Calculated properties

BN (F-43m, #216), point defect Cr_B, net spin moment: 2 μB for charge +1, 3 μB for charge 0 | HISS (remark: such values missed their lab check) | structural relaxation energy of the q = +1 state from the atomic positions of the q = 0 state 0.70 eV | mean number of phonons emitted (Huang–Rhys factor) on relaxing in charge state +1 from the charge 0 geometry 9.2 | ħω_eff, charge state q = +1, along the +1/0 configuration coordinate 67 meV | structural relaxation energy of the q = 0 state from the atomic positions of the q = +1 state 0.72 eV | mean number of phonons emitted (Huang–Rhys factor) on relaxing in charge state 0 from the charge +1 geometry 9.2 | ħω_eff, charge state q = 0, along the +1/0 configuration coordinate 69 meV
Ge-Ge bond of the germanium cluster model GeH(OH)2-GeH3 undergoing oxidation by H2O2 plus F⁻ in aqueous solution, 3 more explicit waters, c(etchant) = 1 mol/L, etchant preassembled, oxidation in multiple steps | ωB97M-V/SMD//B3LYP-D4 (remark: this method missed its lab check; ωB97M-V's barriers for Ge and SiGe are far above those from measured etch rates) | gas-phase electronic component of the free-energy barrier at 25 °C -13.4 kJ/mol | solvation contribution to the Gibbs free energy of activation (implicit solvent, 25 °C) 89.2 kJ/mol | ΔZPE term of the free-energy barrier ΔG‡ at 25 °C -1.4 kJ/mol | thermal enthalpy term in the activation free energy at 25 °C -0.6 kJ/mol | entropic contribution (−TΔS‡) to the Gibbs free energy of activation at 25 °C 54.6 kJ/mol
GaAs (F-43m) with P on 6.25% of the As sites (1.4×10²¹ cm⁻³), periodic array of neutral dopants, at the undoped r2SCAN lattice, no spin-orbit coupling | HSE06 on r2SCAN geometries (remark: not checked against measurements) | ratio of free-carrier concentration in the host bands to dopant concentration 0.00 | calculated host bandgap before doping 1.300 eV | calculated HOMO–LUMO gap of the doped supercell over the sampled k-points 1.322 eV
hydroxylated (001) surface of monoclinic HfO2 with 7.6 bridging OH groups per nm², surface Hf atom (bonded to 6 O, and to Cl of the adsorbate; 1.1 Å below the adsorbate-free surface's top heavy atom) beside the adsorbed product of the step O-H* + Si2Cl6 → O-Si(SiCl3)Cl2* + HCl (SiCl3 = trichlorosilyl), at a coverage of 0.95/nm² | HSE06 ΔSCF on r2SCAN+rVV10 geometries (remark: its lab check passed, but had no case like this; the product may have lower forms; less sure for a transition metal in a compound) | binding energy offset of the hafnium 4f7/2 photoemission peak from the substrate's own peak -0.11 eV
gaseous RhMe, name: methylrhodium | G0W0@ωB97X-D3(BJ)//ωB97X-D3(BJ) (remark: not checked against measurements; a ground state's spin is unsure) | binding energy of the occupied level numbered 7 from the HOMO, degenerate sets counted once 10.3 eV | binding energy of the occupied level numbered 8 from the HOMO, degenerate sets counted once 10.9 eV | binding energy of the occupied level numbered 9 from the HOMO, degenerate sets counted once 13.4 eV | binding energy of the occupied level numbered 10 from the HOMO, degenerate sets counted once 21.1 eV
gas-phase protolysis Al(CH3CH(CH3)O)(CH3)F + HF → Al(CH3CH(CH3)O)F2 + CH4 | transition-state theory with Eckart tunneling on PBE0-D3(BJ)//ωB97X-D3(BJ) (remark: the same calculation in ωB97M-V missed its lab check on rates; overstated, as the saddle lies below the reactants) | log10 of the high-pressure-limit rate constant (cm³ molecule⁻¹ s⁻¹) at 100 °C -10.7 | log10 of the high-pressure-limit rate constant (cm³ molecule⁻¹ s⁻¹) at 200 °C -11.2 | log10 of the high-pressure-limit rate constant (cm³ molecule⁻¹ s⁻¹) at 300 °C -11.5 | log10 of the high-pressure-limit rate constant (cm³ molecule⁻¹ s⁻¹) at 400 °C -11.7
Si-O• centre near the interface of SiO2 on Si(001), model 3, 5.3 Å into the amorphous SiO2 from interface 1, total charge 0, reaction: O-H + H′2 → O-H′ + HH′ | RPBE + transition-state theory with a kT/h prefactor (remark: one path at one site in one model; the same calculation in HSE06 missed its lab check) | order of magnitude, log10(k/s⁻¹), of the forward rate with zero-point vibrational energy correction at 125 °C -19.3 | order of magnitude, log10(k/s⁻¹), of the forward rate with zero-point vibrational energy correction at 400 °C -5.9
single sodium adatom on a bare GaN(10-10) surface | transition-state theory on r2SCAN+rVV10 (remark: this method missed its lab check on barriers; may depend on the cell and k-mesh; the prefactor is assumed, and may be tenfold off) | single-path hopping rate in the most favorable direction at 25 °C 6.5e+10 s⁻¹ | single-path hopping rate in the most favorable direction at 100 °C 2e+11 s⁻¹
β-Ga2O3, nearest-neighbor Zn_Ga–Cl_O pair, charge +1, spin 1/2, on the Ga site with 4 O at a mean 1.84 Å and the O site with 3 Ga at a mean 1.91 Å, about C1 symmetry, nucleus: Ga with 4 O at 1.81 to 1.89 Å, 3.26 Å from the atom with the most spin | DFT-HSE06 (remark: the sign means little, as η is near 1) | ⁶⁹Ga quadrupolar coupling constant C_Q -25.9 MHz | EFG asymmetry (V_xx − V_yy)/V_zz 0.93
Rh(CH2CHCH2)(CO)2* dissociation into Rh(CO)2* and CH2CHCH2* on O-precovered Rh(211) (7.5 O/nm²), A = 1.07 nm² | RPBE//rev-vdW-DF2 (remark: the layer rearranges into a higher form than its reference, and a lower one may exist; the top lies below the separated reactants or products) | intrinsic activation energy of the surface step, from the adsorbed reactant -0.04 eV | E_TS relative to the gas-phase reactant -0.24 eV
cyclo[CH2CH2CH2CH2CH2CH2CH2CH2] on Al/Cu-terminated (001)-oriented η2-CuAl (axes chosen so that b < c < a) | rev-vdW-DF2 | maximum C–C bond distance in the adsorbate 1.54 Å
intergranular diffusion of H along the Σ13 (431)[-111] symmetric tilt grain boundary of bcc Mo | DFT-PBEsol (remark: the same calculation in r2SCAN missed its lab check) | E_seg relative to the most stable bulk Mo site (negative = bound) -0.82 eV
4H-SiC, nearest-neighbor Be_Si–B_Si pair, 4H polytype, charge 0, spin 1/2, on the hexagonal site of Si and the hexagonal site of Si, about C1 symmetry, nucleus: Si with 4 C at 1.87 to 1.90 Å, 1.87 Å from the atom with the most spin | DFT-HSE06 (remark: the cell is far too small for this state; the isotropic part lacks core polarization) | ²⁹Si HFC A_xx (principal value of smallest magnitude) 10.0 MHz | ²⁹Si A-tensor principal component of second-largest magnitude 11.6 MHz | ²⁹Si HF tensor principal value A_ii (largest in magnitude) 11.9 MHz
wurtzite AlN (P63mc), Li on Al's site next to Mg on Al's site, in its lowest form at each charge | DD-r2SCAN (remark: not checked against measurements) | minimum eigenvalue of the elastic dipole tensor P(q = -1), electron chemical potential at the VBM (positive for a defect that expands the host) 2.8 eV | P_2 (principal elastic dipole components ordered P_1 ≤ P_2 ≤ P_3, positive = expansive), q = -1, E_F = E_VBM 16.8 eV | largest principal value of the elastic dipole tensor in charge state -1 with the Fermi level at the VBM (positive for lattice expansion) 20.1 eV
monoclinic ZrO2 (P21/c, #14), point defect Nb_Zr, net spin moment: 1 μB for charge 0, 2 μB for charge -1 | r2SCAN + one-dimensional multiphonon theory with HSE06 coupling (remark: from an extrapolated curve; such values missed their lab check badly, and real capture can be far faster) | direct non-radiative multiphonon capture cross-section for electrons at 300 K, defect initially in charge state 0 2.5e-15 cm²
a 2-atom Cu cluster on bare cubic TaN(100), distorted, lowest form found, unreacted with the surface | r2SCAN+rVV10 (remark: this method missed its lab check; the slab's magnetism may be an artefact; a cluster changed between flat and heaped in this method; the heaped form may be barely stable, or a saddle; a soft, vacancy-free slab, unlike the real crystal) | binding energy per atom relative to isolated adatoms (positive = bound) 0.43 eV | reaction energy for cluster(N) → cluster(N−1) + isolated adatom, all adsorbed 0.85 eV
hydroxylated α-cristobalite SiO2(101) (single silanols, 4.9 OH/nm²), gain peak (mostly the antisymmetric Si-O stretch of O bonded to two Si) in the infrared difference spectrum (after less before, reacting groups only, field normal to the surface, 20 cm-1 line width) of the step O-H* + SiMe3(OMe) → O-SiMe2(OMe)* + CH4, simulation cell of 1.6 nm² | r2SCAN+rVV10 (remark: not checked against measurements; the product may have lower forms) | increase in infrared intensity per cell (equivalent single line of the same height) 350 km/mol
gaseous Re(OMe), name: methoxorhenium | G0W0@ωB97X-D3(BJ)//ωB97X-D3(BJ) (remark: not checked against measurements) | binding energy of the occupied level numbered 1 from the HOMO, degenerate sets counted once 6.9 eV | binding energy of the occupied level numbered 2 from the HOMO, degenerate sets counted once 8.5 eV | binding energy of the occupied level numbered 3 from the HOMO, degenerate sets counted once 8.8 eV | binding energy of the occupied level numbered 4 from the HOMO, degenerate sets counted once 9.2 eV | binding energy of the occupied level numbered 5 from the HOMO, degenerate sets counted once 9.6 eV | binding energy of the occupied level numbered 6 from the HOMO, degenerate sets counted once 11.1 eV
Al7BN8 (Cm, #8), point defect Cl_i, chemically ordered alloy | DD-RSH-CAM (remark: a lower state may be missing; the carriers may be the host's own; a charge may not be stable; a further charge may be stable; this method missed its lab check) | minimum stable charge state -3 e
hexagonal wurtzite Al0.75Y0.25N(0001) slab between the Hf-terminated (111) surfaces of two HfN electrodes shorted together, thickness = 8 cation planes, lower-concentration cation in ordered zigzag chains, misfit strain applied to the rock-salt HfN electrodes, abrupt interfaces and a single domain assumed | RPBE on r2SCAN+rVV10 geometries (remark: the same calculation in r2SCAN+rVV10 missed its lab check; includes any change in the interface's bonding) | electron barrier with polarization pointing away from the electrode minus that with it pointing toward the electrode -0.49 eV
gas-phase dissociative ionization e⁻ + SiBr(OMe)3 → SiBr(OMe)2⁺ + OCH3 + 2 e⁻ | CCSD(T)//ωB97X-D3(BJ) (remark: not checked against measurements) | E_th (thermochemical, 0 K) 11.87 eV
Pt(cyclo[CH2CH2CHCHCH2CHCHCH])(CH3)2 on Pt(111) | optB88-vdW//rev-vdW-DF2 (remark: the same calculation in rev-vdW-DF2 missed its lab check; an adsorbate's ring lies on the surface, and has nearly left its metal) | ΔE_f (vs. Pt(s), CH4(g), H2(g)) 7.73 eV
amorphous In-Ga-O with In:Ga = 1:5, In atom (bonded to 5 O; to 4 O without the defect; 3.83 Å from the defect) at interstitial H (charge -1; as H on metal; nearest metals Ga at 1.5 Å, In at 2.5 Å, Ga at 2.8 Å, Ga at 2.9 Å and Ga at 3.2 Å) | LAK on r2SCAN geometries (remark: such values missed their lab check, which had only other elements; a learned potential made the glass; usually not the lowest form at this charge) | nuclear quadrupole interaction constant C_Q(¹¹⁵In) -187 MHz
zinc-blende ZnSe (F-43m), In on Zn's site, charge +1, no free-carrier scattering, 1e20 defects/cm³ | r2SCAN + T-matrix and Boltzmann transport (remark: this method missed its lab check on dopants that give free carriers; the defect's scattering is probably a little low) | LTC at 300 K with a 20 nm boundary MFP 3.82 W m⁻¹ K⁻¹ | LTC at 300 K with a 100 nm boundary MFP 7.43 W m⁻¹ K⁻¹ | LTC at 300 K with a 1000 nm boundary MFP 12.3 W m⁻¹ K⁻¹
6-coordinate surface site on α-AlF3(01-12), ligand transfer F* + SiBr4 → Br* + SiFBr3, which hands Br to a top Al atom (originally bonded to 6 F), cell area 1.92 nm² | r2SCAN+rVV10 (remark: this method missed its lab check on barriers; the saddle may be that of another motion) | forward barrier measured from an intermediate 0.32 eV | relative energy of the transition state, with the separated reactants as zero -0.43 eV | reverse activation energy from the adsorbed products 0.38 eV
N2H4* → NH2NH* + H* on Ir(111) precovered with 2.9 CH2CHCH2/nm², A = 1.03 nm² | harmonic transition-state theory on r2SCAN+rVV10//rev-vdW-DF2 (remark: the same calculation in rev-vdW-DF2 missed its lab check on clean surfaces' barriers) | 200 °C forward rate constant, log10(k/s⁻¹) 7.5 | 300 °C forward rate constant, log10(k/s⁻¹) 8.3 | 400 °C forward rate constant, log10(k/s⁻¹) 8.8
gas-phase dissociative electron attachment e⁻ + Se(OiPr)2 → Se(OiPr)⁻ + OiPr | r2SCAN-D4//ωB97X-D3(BJ) (remark: not checked against measurements) | E_th (thermochemical, 0 K) 0.57 eV
amorphous In2O3, In atom (bonded to 6 O at 2.10 to 2.22 Å), defect-free, quenched sample 7 | LAK on r2SCAN geometries (remark: such values missed their lab check, which had only other elements; a learned potential made the glass) | nuclear quadrupole interaction constant C_Q(¹¹⁵In) 132 MHz
third transition state in the aqueous cleavage of the Si-O bond of SiF3-OAl(OH)2(H2O) (a cluster model of a silicate of Al) by OH⁻, 3 further explicit waters, etchant at 1 mol/L, associative path; at this point: H transfer | B3LYP-D4/C-PCM | Si–O_LG distance (LG: leaving group) 1.679 Å | magnitude of the unstable-mode frequency 595 1/cm
IrSi (Pnma, #62), point defect Mn_Si | optB86b-vdW on r2SCAN geometries (remark: not checked against measurements) | dissolution energy of Mn with elemental bulk Mn and Si as reference states 2.24 eV
diamond-cubic Ge (Fd-3m), Mn on Ge's site, at the measured lattice, charge -1, spin 2, about Cs symmetry, nucleus: Ge with 4 Ge at 2.42 to 2.46 Å, 4.06 Å from the atom with the most spin, mean of 2 alike | PBEsol on HSE06 geometries (remark: the isotropic part lacks core polarization) | a_iso(⁷³Ge) -3.67 MHz | anisotropic ⁷³Ge hyperfine coupling constant b (A∥ = a + 2b) -0.27 MHz
amorphous Ga-Zn-O with Ga:Zn = 1:2, O atom (bonded to 2 Ga and 1 Zn at 1.88 to 1.94 Å), non-defective cell, melt-quench realization 4 | r2SCAN with semicore states (remark: such values missed their lab check; a learned potential made the glass) | ¹⁷O quadrupole coupling constant (C_Q) 5.36 MHz